First-principles data

Compound	Functional	Remark	Result
amorphous Ag25Sb14Ge9Te52	r²SCAN+rVV10	a learned potential made the glass	harmonic heat capacity (100 K) 0.179 J/(g K); harmonic heat capacity (150 K) 0.196 J/(g K); harmonic heat capacity (200 K) 0.203 J/(g K); harmonic heat capacity (250 K) 0.207 J/(g K); harmonic heat capacity (300 K) 0.209 J/(g K); harmonic heat capacity (400 K) 0.211 J/(g K)
amorphous Sb18Ge17Te65	r²SCAN+rVV10	a learned potential made the glass; its conductivities tend to be high	Cahill-Pohl minimum thermal conductivity at 300 K 0.25 W/(m K); Cahill-Pohl minimum thermal conductivity at high temperature 0.25 W/(m K); longitudinal speed of sound 2.30 km/s; transverse speed of sound 1.22 km/s
Ni₅₁Ta₄₉ metallic glass (at.%)	DFT-r2SCAN	a learned potential made the glass; this method failed its lab check	total thermal conductivity (600 K) 9.97 W/(m K)
amorphous Si47N43O10 at 2.589 g/cm³	r²SCAN+rVV10	a learned potential made the glass	electronic dielectric constant 4.83; static dielectric constant 8.66
a-Si₀.₉₃Al₀.₀₇O₀.₁₂₂N₁.₂₂₉	r²SCAN+rVV10	a learned potential made the glass	density 3.02 g/cm³
a-Ge₂₃As₂₇Te₃₆Se₁₄ (at.%)	r²SCAN with HSE06's shift	a learned potential made the glass; this method failed a lab check: Tauc gap, between like materials	calculated Tauc gap 0.744 eV
a-Sb₂₇S₇₃ (at.%)	r²SCAN+rVV10	a learned potential made the glass; this method failed its lab check; its conductivities tend to be low	Allen-Feldman thermal conductivity at 300 K 0.172 W/(m K); thermal diffusivity at 300 K 0.124 mm²/s
a-Sb₃₂Te₅₅Se₁₃ (at.%)	r²SCAN+rVV10	a learned potential made the glass	harmonic heat capacity (500 K) 0.207 J/(g K); harmonic heat capacity (600 K) 0.208 J/(g K)